First-principles data

* ordered In0.375Ga0.375Al0.25P in Pm, Ge(Ga) (site 1 of 3), 1 out of 6: hybrid DFT (HSE06) calculated widest gap near the Fermi level 0.763 eV, calculated gap between filled and empty levels 0.000 eV
* 2H-SnS2 in P-3m1: HSE06+D3(BJ) calculated widest gap near the Fermi level 2.345 eV, calculated gap between filled and empty levels 2.345 eV; vs expt.: band gap 2.1 eV (berndtite)
* Zn7S4Se3 in Cm, V(Se) (q = 0) (site 1 of 3), 28-atom host supercell: DFT (r2SCAN) calculated widest gap near the Fermi level 2.201 eV, calculated gap between filled and empty levels 2.201 eV
* tausonite (SrTiO3), Te(Ti), 1 out of 7: DD-PBE0 (remark: doubtful) calculated widest gap near the Fermi level 1.901 eV; vs expt.: undoped SrTiO3 (Pm-3m): band gap 3.2 eV (298 K)
* MgTe2 in Pnnm: HSE12 calculated widest gap near the Fermi level 1.738 eV, calculated gap between filled and empty levels 1.738 eV
* HgCr2O4 in I4_1/amd, H(i) (q = 0), 28-atom host supercell: BEEF-vdW calculated widest gap near the Fermi level 0.401 eV, calculated gap between filled and empty levels 0.000 eV
* SrBiO2Br in P2_1/m, Sb(Bi), 1 out of 6: hybrid DFT (HSE06) calculated widest gap near the Fermi level 4.372 eV, calculated gap between filled and empty levels 4.372 eV
* K2AlH5 in P4/mmm: r2SCAN+D3(BJ) calculated widest gap near the Fermi level 2.754 eV, calculated gap between filled and empty levels 2.754 eV